DFT results

| Formula | Case | Theory | Remark | Adsorption energy before reaction (negative if bound) [eV] | Reaction energy (from the separated reactants to the separated products, at the best site found) [eV] |
|---|---|---|---|---|---|
| α-quartz SiO2(0001) with 9.7 geminal silanols per nm² | etch step (*O)SiF3 + CH3F(g) → *OCH3 + SiF4(g) (CH3F breaking the last Si-O back bond; once the site has reacted with 1 HF), 1.44 nm² cell | r2SCAN+rVV10 | not checked against measurements | -0.43 | 0.20 |